## α-cristobalite SiO2(101) surface with 4.9 single silanol groups per nm², band of the antisymmetric Si-O stretch of O bonded to two Si (one mode per cell) at the reacting site before the step O-SiMe3* + BCl3 → O-BCl2* + SiMe3Cl (earlier: SiMe3(NMe2) binds at O-H and loses NMe2 as HNMe2), cell area 1.6 nm²
r2SCAN+rVV10 results
mean length of the stretching bonds: 1.626 Å
Cartesian force constant between the bond's two atoms (along the bond): 25.6 eV/Å²

## amorphous Si3N4 with 4.3 NH2/nm² and 4.3 NH/nm², band of the symmetric N-H stretch of weakly hydrogen-bonded NH2 bonded to Si (one mode per cell) at the reacting site before the step N-H* + HfCl4 → N-HfCl3* + HCl, cell area 1.2 nm²
r2SCAN+rVV10 results
remark: one small patch, and a learned potential made the glass
mean length of the stretching bonds: 1.017 Å
Cartesian force constant between the bond's two atoms (along the bond): 39.7 eV/Å²
hydrogen-bond length from H to N: 2.34 Å

## adsorbate-free Rh(111), band of the C-C stretch of CH3 bonded to C (2 modes per cell) at the reacting site after the step ZnEt2 → ZnEt* + Et*, cell area 1.0 nm²
rev-vdW-DF2 results
remark: the product may have lower forms
mean length of the stretching bonds: 1.521 Å

## amorphous InGaZnO4 with a surface OH density of 6.9 nm⁻², band of the O-H stretch of hydrogen-bonded OH bonded to two Zn (one mode per cell) at the reacting site before the step O-H* + O-SiH2(NHtBu)* → (O)2SiH2* + tBuNH2 (earlier: SiH2(NHtBu)2 binds at O-H and loses NHtBu as tBuNH2), cell area 1.2 nm²
rev-vdW-DF2 results
remark: one small patch, and a learned potential made the glass
mean length of the stretching bonds: 0.984 Å

## bare (100) surface of TiN, band of the C-H stretch of CH3 bonded to Si (2 modes per cell) at the reacting site after the step SiMe3Cl → SiMe3* + Cl*, cell area 1.2 nm²
DFT (PBEsol) results
remark: the product may have lower forms
mean length of the stretching bonds: 1.108 Å

## hydroxylated (0001) surface of hexagonal La2O3 with 10.0 OH groups per square nanometer, band of the Mo-O stretch of O bonded to three La and Mo (mixed with the symmetric La-O stretch of O bonded to three La and Mo; one mode per cell) at the reacting site after the step O-H* + MoO2Cl2 → O-MoO2Cl* + HCl, cell area 1.2 nm²
r2SCAN+rVV10 results
remark: one of several forms of this termination; the product may have lower forms
mean length of the stretching bonds: 1.822 Å
Cartesian force constant between the bond's two atoms (along the bond): 23.4 eV/Å²
share of the named motion in the band: 54 %

## 4H-SiC(0001), with one H on each top Si atom, band of the symmetric C-H stretch of CH3 bonded to N (6 modes per cell) at the reacting site after the step Si-H* + Hf(NMe2)4 → Si-Hf(NMe2)3* + HNMe2, 1.0 nm² cell
DFT (PBEsol) results
remark: the product may have lower forms
mean length of the stretching bonds: 1.111 Å

## ruthenium(0001) carrying a quarter monolayer of oxygen in hcp hollows, (2×2), band of the C-C stretch of CH bonded to two C and Ru (mixed with the bend of CH bonded to two C and Ru; the 2nd highest in wavenumber of 4 such; 2 modes per cell) at the reacting site after the step RuCp2 → Ru(C5H5)* + C5H5*, cell area 1.0 nm²
rev-vdW-DF2 results
remark: another conformer than in r2SCAN+rVV10; the product may have lower forms
mean length of the stretching bonds: 1.454 Å

## otherwise H-covered Si(001)-2×1, band of the Si-Si stretch of SiH2 bonded to two Si (mixed with the Si-Si stretch of SiH3 bonded to Si; one mode per cell) at the reacting site after the step Si2H6(g) → Si2H5* + H* (at the two atoms of one dimer (bare Si and bare Si)), 2.4 nm² cell
rev-vdW-DF2 results
remark: the product may have lower forms
mean length of the stretching bonds: 2.361 Å

## adsorbate-free Mo(110), band of the C-H stretch of CH3 bonded to Al and Mo (the higher in wavenumber of 2 such; one mode per cell) at the reacting site after the step AlHMe2 → AlMe2* + H*, cell area 1.1 nm²
rev-vdW-DF2 results
remark: the product may have lower forms
mean length of the stretching bonds: 1.104 Å

## germanium (100)-(2×1) surface with one SH group and one hydrogen atom per dimer and the groups lined up on one side of the row, band of the Ge-H stretch of GeH bonded to three Ge (one mode per cell) at the reacting site after the step S-H* + MoO2Cl2 → S-MoO2Cl* + HCl, cell area 1.3 nm²
rev-vdW-DF2 results
remark: the product may have lower forms
mean length of the stretching bonds: 1.553 Å

## adsorbate-free Ir(111), band of the C-C stretch of CH bonded to two C and Co (the lower in wavenumber of 2 such; one mode per cell) at the reacting site after the step CoCp(CO)2 → Co(C5H5)(CO)* + CO*, cell area 1.0 nm²
rev-vdW-DF2 results
remark: the product may have lower forms
mean length of the stretching bonds: 1.430 Å

## bare Al(111), band of the Al-N stretch of N bonded to Al, two C and Hf (mixed with the motion of the slab's own bonds; one mode per cell) at the reacting site after the step Hf(NMe2)4 → Hf(NMe2)3* + NMe2*, 1.1 nm² cell
rev-vdW-DF2 results
remark: the product may have lower forms
mean length of the stretching bonds: 2.032 Å

## Si0.25Ge0.75(001) slab with 2×1 reconstruction and H passivation of the remaining surface sites, band of the antisymmetric Si-B stretch of BH2 bonded to two Si (mixed with the motion of the slab's own bonds; one mode per cell) at the reacting site after the step B2H6(g) → BH3* + BH3(g) (at the two atoms of one dimer (bare Si and bare Si)), cell area 2.5 nm²
r2SCAN+rVV10 results
remark: the product may have lower forms
mean length of the stretching bonds: 2.237 Å
Cartesian force constant between the bond's two atoms (along the bond): 4.3 eV/Å²
share of the named motion in the band: 57 %

## hydroxylated m-HfO2(-111) with 2.3 terminal and 2.3 bridging OH groups per nm², band of the Hf-O stretch of OH bonded to two Hf (mixed with the bend of OH bonded to two Hf; one mode per cell) at the reacting site after the step (O)2HfCl2* + H2O → (O)2HfCl(OH)* + HCl (earlier: HfCl4 binds at O-H and loses Cl as HCl, then the grafted group loses Cl as HCl to another O-H), cell area 1.3 nm²
r2SCAN+rVV10 results
remark: the product may have lower forms
mean length of the stretching bonds: 2.033 Å
Cartesian force constant between the bond's two atoms (along the bond): 14.2 eV/Å²
share of the named motion in the band: 46 %

## adsorbate-free W(110), band of the symmetric W-C stretch of C bonded to O and three W (one mode per cell) at the reacting site after the step Mo(CO)6 → Mo(CO)5* + CO*, cell area 1.1 nm²
DFT (PBEsol) results
remark: the product may have lower forms
mean length of the stretching bonds: 2.087 Å